DFT results

[DFT (r2SCAN)] AlGe₃C₃N [Pm, No. 6]: total magnetic moment per atom = 0.00 Bohr magnetons per atom